- PbPdTi (#115): G0W0 with spin-orbit coupling calculated band gap 0.27 eV
- AlBeCaSiSb (#156): DFT-r2SCAN mean atomic volume 21.7 Å^3/atom